Relaxed structures from a DFT study of EtSH adsorbed on GaAs(100)-(2×2), ending in As-S pairs

They can include metastable forms and reference structures, such as a clean host or a free molecule. Learned potentials proposed many of the starting structures, and made any amorphous part.

A slab (As36C2Ga32H10S5), relaxed in r2SCAN+rVV10 with the first 36 atoms held:
85
Lattice="11.2952 0 0 0 11.2952 0 0 0 34" pbc="T T F"
H 3.928 4 5
H 10.191 4.471 5
H 9.575 9.648 5
H 4.544 10.119 5
As 6.583 0.917 6.046
As 1.889 1.906 6.046
As 0.935 6.565 6.046
As 7.536 7.554 6.046
As 3.643 3.648 6.442
As 10.476 4.823 6.442
As 9.291 9.296 6.442
As 4.828 10.471 6.442
Ga 2.82 0.202 7.57
Ga 5.652 2.622 7.57
Ga 0.201 2.829 7.589
Ga 2.623 5.642 7.589
Ga 8.467 5.849 7.57
Ga 0.004 8.27 7.57
Ga 5.848 8.477 7.589
Ga 8.271 11.29 7.589
As 9.883 1.412 8.9
As 7.059 4.236 8.859
As 4.236 7.059 8.9
As 1.412 9.883 8.859
As 4.236 1.412 9.121
As 9.883 7.059 9.121
As 1.412 4.236 9.159
As 7.059 9.883 9.159
Ga 0 0 10.432
Ga 5.648 0 10.432
Ga 2.824 2.824 10.432
Ga 8.471 2.824 10.432
Ga 0 5.648 10.432
Ga 5.648 5.648 10.432
Ga 2.824 8.471 10.432
Ga 8.471 8.471 10.432
As 1.456 1.361 11.842
As 7.016 1.463 11.845
As 4.301 4.184 11.843
As 9.817 4.295 11.845
As 7.105 7.006 11.847
As 1.373 7.108 11.847
As 9.944 9.824 11.839
As 4.172 9.938 11.845
Ga 11.276 2.827 13.083
Ga 2.862 5.659 13.1
Ga 5.626 8.466 13.092
Ga 8.482 11.281 13.087
Ga 5.666 2.842 13.417
Ga 8.459 5.64 13.432
Ga 0.008 8.476 13.414
Ga 2.805 11.286 13.422
As 9.887 1.398 14.41
As 1.412 4.245 14.393
As 7.045 9.884 14.409
As 4.246 7.068 14.456
As 4.239 1.427 14.886
As 7.063 4.236 14.949
As 9.883 7.065 14.914
As 1.399 9.873 14.919
Ga 2.603 2.939 16.033
Ga 11.187 0.214 16.054
Ga 8.592 2.57 16.054
Ga 0.238 5.538 16.059
Ga 5.552 5.89 16.108
Ga 2.948 8.289 16.088
Ga 8.232 8.59 16.066
Ga 5.82 11.166 16.058
S 10.473 3.64 17.209
S 3.685 4.786 17.236
S 4.68 9.443 17.22
S 9.325 10.432 17.232
As 0.823 2.004 17.548
As 7.661 0.776 17.558
As 2.037 6.444 17.575
As 6.473 7.689 17.636
H 7.303 3.981 18.365
S 8.474 5.999 18.543
C 7.485 4.627 19.229
H 6.522 5.034 19.541
H 8.52 6.743 19.662
H 9.152 3.485 19.99
C 8.196 3.878 20.337
H 7.578 3.039 20.664
H 8.376 4.525 21.196

A slab (As36C2Ga32H10S5), relaxed in r2SCAN+rVV10 with the first 36 atoms held:
85
Lattice="11.2952 0 0 0 11.2952 0 0 0 34" pbc="T T F"
H 3.928 4 5
H 10.191 4.471 5
H 9.575 9.648 5
H 4.544 10.119 5
As 6.583 0.917 6.046
As 1.889 1.906 6.046
As 0.935 6.565 6.046
As 7.536 7.554 6.046
As 3.643 3.648 6.442
As 10.476 4.823 6.442
As 9.291 9.296 6.442
As 4.828 10.471 6.442
Ga 2.82 0.202 7.57
Ga 5.652 2.622 7.57
Ga 0.201 2.829 7.589
Ga 2.623 5.642 7.589
Ga 8.467 5.849 7.57
Ga 0.004 8.27 7.57
Ga 5.848 8.477 7.589
Ga 8.271 11.29 7.589
As 9.883 1.412 8.9
As 7.059 4.236 8.859
As 4.236 7.059 8.9
As 1.412 9.883 8.859
As 4.236 1.412 9.121
As 9.883 7.059 9.121
As 1.412 4.236 9.159
As 7.059 9.883 9.159
Ga 0 0 10.432
Ga 5.648 0 10.432
Ga 2.824 2.824 10.432
Ga 8.471 2.824 10.432
Ga 0 5.648 10.432
Ga 5.648 5.648 10.432
Ga 2.824 8.471 10.432
Ga 8.471 8.471 10.432
As 1.455 1.36 11.845
As 7.016 1.464 11.846
As 4.305 4.176 11.845
As 9.816 4.289 11.839
As 7.1 7.014 11.848
As 1.369 7.111 11.843
As 9.946 9.827 11.847
As 4.173 9.942 11.84
Ga 8.49 0 13.095
Ga 11.258 2.812 13.086
Ga 2.849 5.646 13.082
Ga 5.635 8.491 13.096
Ga 5.666 2.833 13.431
Ga 8.453 5.632 13.415
Ga 0.018 8.479 13.424
Ga 2.814 11.285 13.42
As 9.88 1.402 14.443
As 1.402 4.233 14.38
As 4.238 7.067 14.418
As 7.062 9.897 14.423
As 4.239 1.407 14.912
As 7.069 4.232 14.945
As 9.879 7.047 14.889
As 1.423 9.886 14.93
Ga 2.566 2.915 16.025
Ga 0.22 5.53 16.035
Ga 11.161 0.181 16.086
Ga 8.597 2.595 16.099
Ga 5.555 5.901 16.054
Ga 2.939 8.248 16.064
Ga 8.28 8.593 16.058
Ga 5.89 11.204 16.093
S 10.444 3.69 17.237
S 3.64 4.805 17.169
S 4.797 9.333 17.232
S 9.405 10.335 17.22
As 7.688 0.823 17.63
As 0.786 2.025 17.565
As 2.005 6.448 17.558
As 6.456 7.689 17.573
H 5.26 3.6 18.271
S 6.373 3.019 18.791
H 4.702 0.516 18.975
H 3.6 1.896 19.166
C 4.359 1.289 19.666
C 5.511 2.148 20.143
H 3.883 0.792 20.514
H 6.291 1.551 20.619
H 5.185 2.907 20.855

A slab (As36C2Ga32H10S5), relaxed in r2SCAN+rVV10 with the first 36 atoms held:
85
Lattice="11.2952 0 0 0 11.2952 0 0 0 34" pbc="T T F"
H 3.928 4 5
H 10.191 4.471 5
H 9.575 9.648 5
H 4.544 10.119 5
As 6.583 0.917 6.046
As 1.889 1.906 6.046
As 0.935 6.565 6.046
As 7.536 7.554 6.046
As 3.643 3.648 6.442
As 10.476 4.823 6.442
As 9.291 9.296 6.442
As 4.828 10.471 6.442
Ga 2.82 0.202 7.57
Ga 5.652 2.622 7.57
Ga 0.201 2.829 7.589
Ga 2.623 5.642 7.589
Ga 8.467 5.849 7.57
Ga 0.004 8.27 7.57
Ga 5.848 8.477 7.589
Ga 8.271 11.29 7.589
As 9.883 1.412 8.9
As 7.059 4.236 8.859
As 4.236 7.059 8.9
As 1.412 9.883 8.859
As 4.236 1.412 9.121
As 9.883 7.059 9.121
As 1.412 4.236 9.159
As 7.059 9.883 9.159
Ga 0 0 10.432
Ga 5.648 0 10.432
Ga 2.824 2.824 10.432
Ga 8.471 2.824 10.432
Ga 0 5.648 10.432
Ga 5.648 5.648 10.432
Ga 2.824 8.471 10.432
Ga 8.471 8.471 10.432
As 1.455 1.361 11.845
As 7.015 1.465 11.847
As 4.303 4.177 11.845
As 9.815 4.289 11.839
As 7.1 7.013 11.847
As 1.369 7.112 11.842
As 9.946 9.827 11.845
As 4.176 9.94 11.842
Ga 8.49 0 13.093
Ga 11.256 2.811 13.086
Ga 2.851 5.652 13.083
Ga 5.634 8.485 13.1
Ga 5.668 2.837 13.431
Ga 8.449 5.629 13.415
Ga 0.018 8.48 13.423
Ga 2.815 11.286 13.417
As 9.882 1.397 14.443
As 1.397 4.24 14.375
As 4.245 7.059 14.428
As 7.066 9.892 14.422
As 4.236 1.414 14.912
As 9.874 7.047 14.884
As 1.427 9.886 14.924
As 7.065 4.235 14.95
Ga 2.569 2.943 16.025
Ga 0.214 5.536 16.03
Ga 11.165 0.173 16.083
Ga 8.587 2.583 16.093
Ga 5.539 5.884 16.085
Ga 2.938 8.248 16.06
Ga 8.287 8.594 16.062
Ga 5.889 11.197 16.084
S 10.441 3.684 17.232
S 3.633 4.811 17.207
S 4.794 9.339 17.237
S 9.429 10.321 17.219
As 1.993 6.453 17.549
As 7.674 0.809 17.636
As 0.79 2.025 17.557
As 6.456 7.695 17.576
H 3.945 1.663 18.351
S 5.976 2.808 18.565
C 4.59 1.816 19.221
H 4.986 0.842 19.512
H 6.721 2.802 19.685
H 3.464 3.478 20.014
C 3.846 2.511 20.342
H 3 1.895 20.655
H 4.494 2.667 21.206

A slab (As36C2Ga32H10S5), relaxed in r2SCAN+rVV10 with the first 36 atoms held:
85
Lattice="11.2952 0 0 0 11.2952 0 0 0 34" pbc="T T F"
H 3.928 4 5
H 10.191 4.471 5
H 9.575 9.648 5
H 4.544 10.119 5
As 6.583 0.917 6.046
As 1.889 1.906 6.046
As 0.935 6.565 6.046
As 7.536 7.554 6.046
As 3.643 3.648 6.442
As 10.476 4.823 6.442
As 9.291 9.296 6.442
As 4.828 10.471 6.442
Ga 2.82 0.202 7.57
Ga 5.652 2.622 7.57
Ga 0.201 2.829 7.589
Ga 2.623 5.642 7.589
Ga 8.467 5.849 7.57
Ga 0.004 8.27 7.57
Ga 5.848 8.477 7.589
Ga 8.271 11.29 7.589
As 9.883 1.412 8.9
As 7.059 4.236 8.859
As 4.236 7.059 8.9
As 1.412 9.883 8.859
As 4.236 1.412 9.121
As 9.883 7.059 9.121
As 1.412 4.236 9.159
As 7.059 9.883 9.159
Ga 0 0 10.432
Ga 5.648 0 10.432
Ga 2.824 2.824 10.432
Ga 8.471 2.824 10.432
Ga 0 5.648 10.432
Ga 5.648 5.648 10.432
Ga 2.824 8.471 10.432
Ga 8.471 8.471 10.432
As 1.452 1.361 11.847
As 7.016 1.464 11.846
As 4.305 4.176 11.845
As 9.817 4.289 11.838
As 7.101 7.012 11.848
As 1.369 7.111 11.842
As 9.947 9.828 11.847
As 4.174 9.942 11.838
Ga 8.491 0.002 13.096
Ga 11.252 2.811 13.092
Ga 2.848 5.646 13.081
Ga 5.635 8.491 13.092
Ga 5.668 2.834 13.431
Ga 8.456 5.631 13.416
Ga 0.019 8.479 13.424
Ga 2.814 11.284 13.418
As 1.401 4.233 14.379
As 4.236 7.07 14.415
As 7.065 9.893 14.419
As 9.87 1.407 14.452
As 4.241 1.405 14.909
As 7.07 4.233 14.947
As 9.881 7.045 14.89
As 1.425 9.885 14.928
Ga 2.569 2.916 16.022
Ga 0.224 5.529 16.038
Ga 5.558 5.906 16.047
Ga 11.163 0.18 16.081
Ga 8.584 2.594 16.117
Ga 2.942 8.248 16.067
Ga 8.287 8.595 16.057
Ga 5.893 11.197 16.089
S 10.447 3.688 17.24
S 3.653 4.804 17.162
S 4.796 9.335 17.237
S 9.418 10.33 17.215
As 7.676 0.805 17.642
As 0.79 2.023 17.563
As 2.014 6.443 17.56
As 6.458 7.692 17.57
H 4.093 1.341 18.348
H 5.296 3.604 18.29
S 6.022 2.65 18.929
C 4.602 1.561 19.291
H 5.052 0.631 19.641
H 3.228 3.096 19.952
C 3.658 2.161 20.315
H 2.838 1.468 20.512
H 4.179 2.362 21.251
